Computed values

We ran r2SCAN+rVV10 on non-crystalline Si$_{0.685}$B$_{0.137}$N$_{0.178}$:H (27 at.% H, mass density 1.971 g cm⁻³) (remark: a learned potential made the glass) and found that its harmonic specific heat at 100 K is 0.308 J/g·K, its harmonic specific heat at 150 K is 0.491 J/g·K, its harmonic specific heat at 200 K is 0.644 J/g·K, its harmonic specific heat at 250 K is 0.768 J/g·K, its harmonic specific heat at room temperature is 0.866 J/g·K and its harmonic specific heat at 400 K is 1.01 J/g·K.